Computed values

evGW0 gives spinel cadmium indate in Fd-3m (geometry: r2SCAN) a calculated least direct gap of 2.97 eV. r2SCAN0 gives tetragonal BiOI in P4/nmm a calculated least direct gap of 3.58 eV. Measurements on BiOI (P4/nmm) find a smallest direct gap of 1.94 eV (298 K, optical absorption).